Mg2YAsO6 (space group R3), R3 order with 46% unlike pairs
functional: mBEEF
energy relative to the R3 order with 100% unlike pairs: -12.33 meV/atom